HSE06-D3(BJ)//r2SCAN+rVV10 gives the reaction C6H6N* + H* → aniline at a full inhibitor layer of aniline (bound by aniline + OH* → C6H6N* + H2O; 3.3 per nm²) on hydroxylated (0001) surface of hexagonal La2O3 with 10.0 OH groups per nm² (simulation cell cross-section 1.20 nm²) (remark: r2SCAN+rVV10 missed its lab check on layers' densities and losses; other bonds change too; the slab has a lower form; the surface has many forms, and lower ones may exist) an energy of reaction to the separated products of 1.60 eV and a desorption energy E_des of the gas-phase product of 1.14 eV.
r2SCAN+rVV10 gives the reaction Si-H* + GeCl4 → Si-Cl* + GeHCl3 on Si0.5Ge0.5(100)(2×1) at 1 ML H coverage (one H on each dimer atom) (simulation cell cross-section 1.22 nm²) (remark: not checked against measurements; one random arrangement of the alloy) a final-state energy with products adsorbed, relative to reactants at infinite separation of -0.69 eV, a reaction energy including product desorption, relative to the separated reactants of -0.40 eV and a desorption energy E_des of the gas-phase product of 0.29 eV.
optB88-vdW//r2SCAN+rVV10 gives the reaction O-[C4H12NSi]* + HfCl4 → O-HfCl3* + [C4H12NSi]Cl at a full inhibitor layer of bis(dimethylamino)dimethylsilane (bound by SiMe2(NMe2)2 + H* → SiC4H12N* + C2H7N; 2.0 per nm²) on amorphous MoO3 with 4.1 OH per nm² (a model of molybdenum's native oxide) (1.46 nm² cell) (remark: not checked against measurements; one patch of a glass that a learned potential made) a final-state energy with products adsorbed, relative to reactants at infinite separation of -0.69 eV and a reaction energy including product desorption, relative to the separated reactants of 0.52 eV.
r2SCAN+rVV10 predicts that the reaction [C4H9S]* + HfCl4 → Cl* + [C4H9S]HfCl3 at a full inhibitor layer of butanethiol (bound by BuSH + OH* → C4H9S* + H2O; 3.8 per nm²), less one molecule per cell, on hydroxyl-covered (-111) face of monoclinic-phase HfO2 with 2.3 singly coordinated and 2.3 bridging OH species per nm² (simulation cell cross-section 1.31 nm²) (remark: not checked against measurements) has a reaction energy including product desorption, relative to the separated reactants of 0.58 eV.
optB88-vdW//r2SCAN+rVV10 predicts that the reaction Co(CO)3(NO) → Co(CO)2(NO)* + CO* at a full inhibitor layer of butanethiol (bound by BuSH → C4H9S* + ½ H2; 6.1 per nm²), less one molecule per cell, on bare Cu(111) (1.48 nm² cell) (remark: not checked against measurements; the inhibitors move aside, over an unknown barrier) has a final-state energy with products adsorbed, relative to reactants at infinite separation of 0.74 eV.
RPBE//r2SCAN+rVV10 predicts that the reaction N-H* + HfCp(NMe2)3 → N-Hf(C5H5)(NMe2)2* + HNMe2 (HfCp(NMe2)3 = (cyclopentadienyl)tris(dimethylamido)hafnium) on TiN(111), with a full layer of NH in the places of the next N (0.93 nm² cell) (remark: not checked against measurements) has a reaction energy including product desorption, relative to the separated reactants of 1.31 eV.
r2SCAN+rVV10 predicts that the reaction O-[C3H9Si]* + Y(MeCp)3 → O-Y(MeCp)2* + [C3H9Si]MeCp (Y(MeCp)3 = tris(methylcyclopentadienyl)yttrium) at a full inhibitor layer of (dimethylamino)trimethylsilane (bound by SiMe3(NMe2) + H* → SiC3H9* + C2H7N; 2.8 per nm²), less one molecule per cell, on amorphous SiO2 with 4.1 OH per nm² (1.45 nm² cell) (remark: not checked against measurements; one patch of a glass that a learned potential made; the slab has a lower form) has a final-state energy with products adsorbed, relative to reactants at infinite separation of 0.34 eV and a reaction energy including product desorption, relative to the separated reactants of 0.23 eV.
optB88-vdW//r2SCAN+rVV10 predicts that the reaction Ru(acac)2(CO)2 → C12H13O6Ru* + H* (by C-H scission; Ru(acac)2(CO)2 = bis(acetylacetonato)dicarbonylruthenium) on bare Co(0001) (1.47 nm² cell) (remark: not checked against measurements) has an energy of the adsorbed products relative to the separated reactants, with surface annealing of -2.04 eV.
rev-vdW-DF2//r2SCAN+rVV10 predicts that the reaction C4H11OSi* → CH3* + C3H8OSi* at a full inhibitor layer of methoxytrimethylsilane (bound by SiMe3(OMe) → SiC4H11O* + ½ H2; 2.7 per nm²) on bare tungsten(110) (simulation cell cross-section 1.48 nm²) (remark: r2SCAN+rVV10 missed its lab check on layers' densities and losses; other bonds change too; some of the layer's molecules broke further as it was packed; the products may lie far above their lowest places) has an energy of reaction to the adsorbed products of -1.46 eV.
rev-vdW-DF2//r2SCAN+rVV10 gives the reaction [C4H11O3Si]H* + Hf(NMe2)4 → [C4H11O3Si]Hf(NMe2)3* + HNMe2 (Hf(NMe2)4 = tetrakis(dimethylamido)hafnium) at a full inhibitor layer of butyltrihydroxysilane (bound by Si(nBu)(OH)3 → SiC4H11O3* + ½ H2; 5.1 per nm²) on bare ruthenium(0001) (simulation cell cross-section 1.57 nm²) (remark: not checked against measurements; a product has no bond to the surface, and might desorb) a final-state energy with products adsorbed, relative to reactants at infinite separation of 0.67 eV.
optB88-vdW//r2SCAN+rVV10 predicts that the reaction HfCp(NMe2)3 → Hf(C5H5)(NMe2)2* + NMe2* (HfCp(NMe2)3 = (cyclopentadienyl)tris(dimethylamido)hafnium) on bare platinum(111) (simulation cell cross-section 1.07 nm²) (remark: not checked against measurements; its electronic state is in doubt; other bonds change too) has a final-state energy with products adsorbed, relative to reactants at infinite separation of -2.66 eV.
r2SCAN+rVV10 gives the reaction MoCl5 → MoCl4* + Cl* at a full inhibitor layer of 1,2-ethanedithiol (bound by ethanedithiol + OH* → C2H5S2* + H2O; 2.7 per nm²) on amorphous Al2O3 with 7.2 OH/nm² (simulation cell cross-section 1.11 nm²) (remark: not checked against measurements; one patch of a glass that a learned potential made; the slab has a lower form) a final-state energy with products adsorbed, relative to reactants at infinite separation of -0.36 eV.
r2SCAN+rVV10 predicts that the reaction Cl* + HfCp(NMe2)3 → NMe2* + Hf(C5H5)Cl(NMe2)2 (HfCp(NMe2)3 = (cyclopentadienyl)tris(dimethylamido)hafnium) on β-Si3N4(0001) slab with surface densities of 6.0 nm⁻² for Cl and 6.0 nm⁻² for NH (simulation cell cross-section 1.50 nm²) (remark: not checked against measurements) has a final-state energy with products adsorbed, relative to reactants at infinite separation of -1.30 eV, a reaction energy including product desorption, relative to the separated reactants of -0.84 eV and a desorption energy E_des of the gas-phase product of 0.46 eV.
r2SCAN+rVV10 predicts that the reaction Hf(NMe2)4 → HfC6H18N3* + C2H6N* (Hf(NMe2)4 = tetrakis(dimethylamido)hafnium) at a full inhibitor layer of (dimethylamino)trimethylsilane (bound by SiMe3(NMe2) → SiC3H9* + C2H6N*; 1.1 per nm²) on (110)-oriented Mo with a (2×1) superstructure of O in threefold hollows (one O per two surface Mo atoms) (simulation cell cross-section 1.82 nm²) (remark: not checked against measurements; the inhibitors move aside, over an unknown barrier) has a final-state energy with products adsorbed, relative to reactants at infinite separation of -1.62 eV.
optB88-vdW//r2SCAN+rVV10 gives the reaction MoCl3(μ-O)* + H2 → MoHCl2(μ-O)* + HCl on Si(100)-(2×1), with one H on each dimer atom, carrying the product of MoOCl4 → MoOCl3* + Cl* (opening one of the surface's Si-Si bonds) (simulation cell cross-section 1.18 nm²) (remark: not checked against measurements; the precursor's own reaction is doubtful) a reaction energy including product desorption, relative to the separated reactants of 1.00 eV.
r2SCAN+rVV10 predicts that the reaction MoCl5 → MoCl4* + Cl* on bare tetragonal W2N(001), of the β-Mo2N type (1.46 nm² cell) (remark: not checked against measurements; its electronic state is in doubt; the slab has a lower form) has an energy of the adsorbed products relative to the separated reactants, with surface annealing of -8.01 eV.
rev-vdW-DF2//r2SCAN+rVV10 gives the reaction O-H* + Ta(NMe2)5 → O-Ta(NMe2)4* + HNMe2 (Ta(NMe2)5 = pentakis(dimethylamido)tantalum) on disordered RuO2 layer on Ru(0001), with 3.8 OH per nm² (a model of ruthenium's native oxide) (simulation cell cross-section 1.57 nm²) (remark: not checked against measurements; its electronic state is in doubt; one patch of a glass that a learned potential made) a final-state energy with products adsorbed, relative to reactants at infinite separation of -2.37 eV, a reaction energy including product desorption, relative to the separated reactants of -1.74 eV, an overall reaction energy, separated reactants to separated products (annealed surface) of -2.26 eV and a desorption energy E_des of the gas-phase product of 0.63 eV.
r2SCAN+rVV10 gives the reaction O-H* + HfCp(NMe2)3 → O-Hf(NMe2)3* + CpH (with further changes of bonds; HfCp(NMe2)3 = (cyclopentadienyl)tris(dimethylamido)hafnium) on hydroxylated rutile-type SnO2(110) with 4.7 μ1-OH and 4.7 μ2-OH per nm² (simulation cell cross-section 1.29 nm²) (remark: not checked against measurements; other bonds change too; sensitive to the slab's thickness) a reaction energy including product desorption, relative to the separated reactants of -1.58 eV.
RPBE//r2SCAN+rVV10 predicts that the reaction Hf(NMe2)4 → Hf(NMe2)3* + NMe2* (Hf(NMe2)4 = tetrakis(dimethylamido)hafnium) on bare β-Mo2N(001) (simulation cell cross-section 1.44 nm²) (remark: not checked against measurements; its electronic state is in doubt; r2SCAN+rVV10's magnetism here may be an artefact; the slab has a lower form) has a final-state energy with products adsorbed, relative to reactants at infinite separation of 0.44 eV.
optB88-vdW//r2SCAN+rVV10 predicts that the reaction Ru(cymene)(chd·H)* + H2 → Ru(chd·H)(H2)* + cymene (with the co-reactant's H-H bond parted) on amorphous TiO2 at an OH density of 4.1 per nm² on which Ru(cymene)(chd) has bound as O-Ru(cymene)(chd·H)* by taking H from a surface O-H* (simulation cell cross-section 1.46 nm²) (remark: not checked against measurements; one patch of a glass that a learned potential made) has a final-state energy with products adsorbed, relative to reactants at infinite separation of 0.46 eV, a reaction energy including product desorption, relative to the separated reactants of 1.63 eV and a desorption energy E_des of the gas-phase product of 1.17 eV.
optB88-vdW//r2SCAN+rVV10 predicts that the reaction N-H* + MoCl5 → N-MoCl4* + HCl on θ-TaN(0001), with a full layer of NH in the places of the next N (0.89 nm² cell) (remark: not checked against measurements; its electronic state is in doubt) has a reaction energy including product desorption, relative to the separated reactants of -1.81 eV.
r2SCAN+rVV10 predicts that the reaction O-H* + RuCp2 → O-Ru(C5H5)* + CpH (RuCp2 = bis(cyclopentadienyl)ruthenium) on amorphous Si2N2O substrate exposing 1.7 NH2, 3.4 OH and 3.4 NH sites per square nanometer (simulation cell cross-section 1.18 nm²) (remark: not checked against measurements; its edge-sharing tetrahedra may be unusually reactive; one patch of a glass that a learned potential made; the slab has a lower form) has a final-state energy with products adsorbed, relative to reactants at infinite separation of 0.57 eV, a reaction energy including product desorption, relative to the separated reactants of 2.32 eV and a desorption energy E_des of the gas-phase product of 1.75 eV.
HSE06-D3(BJ)//r2SCAN+rVV10 gives the reaction Ru(tmm)(CO)3 → C7H5O3Ru* + H* (by C-H scission, and then H2O leaves to the gas; Ru(tmm)(CO)3 = tricarbonyl(trimethylenemethane)ruthenium) at a full inhibitor layer of aniline (bound by aniline + OH* → C6H6N* + H2O; 3.6 per nm²) on wurtzite CoO(0001) with 5.7 bridging OH per nm² (a model of native cobalt oxide) (simulation cell cross-section 1.40 nm²) (remark: not checked against measurements; other bonds change too) a final-state energy with products adsorbed, relative to reactants at infinite separation of 1.22 eV.
optB88-vdW//r2SCAN+rVV10 predicts that the reaction Ru(C5H5)Et(CO)* + H2 → RuH(C5H5)(CO)* + C2H6 on AlN(0001), with NH2 on three in four of the top Al atoms and NH3 on the rest, carrying the product of RuCpEt(CO)2 → Ru(C5H5)Et(CO)* + CO (simulation cell cross-section 1.00 nm²) (remark: not checked against measurements; the polar slab has an unscreened field; the precursor's own reaction is doubtful) has a reaction energy including product desorption, relative to the separated reactants of -0.78 eV.
optB88-vdW//r2SCAN+rVV10 gives the reaction O-H* + Hf(MeCp)2Me(OMe) → O-Hf(MeCp)2Me* + MeOH (Hf(MeCp)2Me(OMe) = methoxo(methyl)bis(methylcyclopentadienyl)hafnium) on 4H-SiC(0001), with one OH on each top Si atom (0.98 nm² cell) (remark: not checked against measurements; on the hexagonally stacked one of this polytype's two terraces) a reaction energy including product desorption, relative to the separated reactants of 0.52 eV.